DFT results

CdTc2O8 (cadmium technetium oxide) (P-3m1) by r²SCAN+rVV10 shifted to the HSE06 gap -> lowest photon energy with direct absorption coefficient α_dir ≥ 1 μm⁻¹ 4.74 eV, calculated absorption edge offset above E_g 0.03 eV, lowest photon energy with direct absorption coefficient α_dir ≥ 10 μm⁻¹ 4.76 eV, optical absorption coefficient for vertical transitions at a wavelength of 589 nm 0.00 per μm, theoretical maximum power conversion efficiency of a 0.5 μm thick solar cell from direct absorption 0.0 %
YPtGe2 (yttrium platinum germanide) (Cmcm) by r²SCAN -> average Bader charge of Y 1.77 e, average Bader charge of Pt -1.43 e, average Bader charge of Ge -0.17 e
NdPdSn (Pnma) by r²SCAN -> ε″ (interband, 0.5 eV) 34, ε″ (interband, 0.75 eV) 21, ε″ (interband, 1 eV) 21, ε″ (interband, 1.25 eV) 23, ε″ (interband, 1.5 eV) 18, ε″ (interband, 2 eV) 13
knebelite (MnFeSiO4) by r²SCAN+U -> principal EFG component V_zz at the Mn site 4.68 ×10²¹ V/m², EFG asymmetry parameter η at the Mn site 0.49, magnitude of the Mn quadrupole coupling constant 37.4 MHz, highest-frequency Mn NQR line 10.8 MHz, principal EFG component V_zz at the Fe site 17.2 ×10²¹ V/m², EFG asymmetry parameter η at the Fe site 0.42
Zr6SnSb2 (P-62m) by r²SCAN -> principal EFG component V_zz at the Sn site -10.3 ×10²¹ V/m², EFG asymmetry parameter η at the Sn site 0.00, principal EFG component V_zz at the Sb site 5.32 ×10²¹ V/m², EFG asymmetry parameter η at the Sb site 0.00, magnitude of the Sb quadrupole coupling constant 69.9 MHz, highest-frequency Sb NQR line 21.0 MHz
Ag3 N1 O3 Se1 (R3c) by GW (G0W0@r²SCAN) -> calculated band gap 2.1 eV
HfTaTe4 (C2/m) by r²SCAN+rVV10 -> Hf 5d orbital occupancy per atom 3.0, Ta 5d orbital occupancy per atom 3.9, occupied Ta 5d band centre relative to E_F -2.97 eV, Te 5s orbital occupancy per atom 1.8, occupied Te 5s band centre relative to E_F -11.58 eV, Te 5p orbital occupancy per atom 4.3
Rb2CePaTe4 (P2/m) by r²SCAN+rVV10 -> ρ × λ (worst axis) 328 ×10⁻¹⁶ Ω m², degree of transport spin polarisation 100 %
Na2PdSe2 (sodium palladium selenide) (Cmc21) by r²SCAN -> electron effective mass m* 0.60 mₑ
Ca3UPu2N6 (calcium uranium plutonium nitride) (C2/m) by r²SCAN -> minimum uranium–nitrogen bond distance d_min 2.30 Å, minimum plutonium–nitrogen bond distance d_min 2.41 Å, minimum calcium–nitrogen bond distance d_min 2.54 Å
Pd-Ag compound Pd3Ag (Cmmm) by r²SCAN -> ε″ (interband, 3 eV) 9.0, ε″ (interband, 5 eV) 5.0
CsBaMoF6 (cesium barium molybdenum fluoride) (Imma) by HSE06 -> calculated E_g (direct) 3.66 eV